- sapphire (alumina), Mo$_\text{Al}$, total magnetization (μB): 0 for q = +3, 1 for q = +2: r²SCAN (remark: such values missed their lab check) Franck–Condon energy E$_{FC}$ in final charge state +3, from the ground-state geometry of initial charge state +2 1.06 eV, S (q = +3, from the q = +2 geometry) 14, effective phonon energy at charge +3, +3/+2 configuration coordinate 67 meV, Franck–Condon energy E$_{FC}$ in final charge state +2, from the ground-state geometry of initial charge state +3 1.10 eV, S (q = +2, from the q = +3 geometry) 14, effective phonon energy at charge +2, +3/+2 configuration coordinate 68 meV